Computed values

the gas-phase dissociation SnCl2(C2H4) → SnCl(C2H4) + Cl by CCSD(T)//ωB97X-D3(BJ) (remark: not checked against measurements) => bond dissociation energy at 0 K 3.75 eV
gas-phase dissociation SnCl2(NMe2) → SnCl(NMe2) + Cl by PBE0-D3(BJ)//ωB97X-D3(BJ) (remark: not checked against measurements) => bond dissociation energy at 0 K 2.30 eV
gas-phase AsFBr2 fragmenting into AsFBr and atomic bromine by ωB97M-V//ωB97X-D3(BJ) (remark: not checked against measurements) => bond dissociation energy at 0 K 2.60 eV
gas-phase dissociation AuMe(PH3) → AuMe + PH3 by ωB97M-V//ωB97X-D3(BJ) (remark: not checked against measurements) => bond dissociation energy at 0 K 1.45 eV
gas-phase GeF4(PH3) fragmenting into GeF3(PH3) and atomic fluorine by PBE0-D3(BJ)//ωB97X-D3(BJ) (remark: not checked against measurements) => bond dissociation energy at 0 K 4.88 eV
loss of OCH2CF3 from ZrCl3(OCH2CF3) to give ZrCl3 in the gas phase by ωB97M-V//ωB97X-D3(BJ) (remark: not checked against measurements) => bond dissociation energy at 0 K 4.95 eV
gas-phase dissociation Ta(NtBu)(NH2)3 → Ta(NH2)3 + NtBu by PBE0-D3(BJ)//ωB97X-D3(BJ) (remark: not checked against measurements) => bond dissociation energy at 0 K 6.11 eV
gas-phase dissociation IrCp(OH2) → Ir(OH2) + Cp by ωB97M-V//ωB97X-D3(BJ) (remark: not checked against measurements; includes a large, rough spin-orbit shift; a ground state's spin is unsure) => bond dissociation energy at 0 K 3.44 eV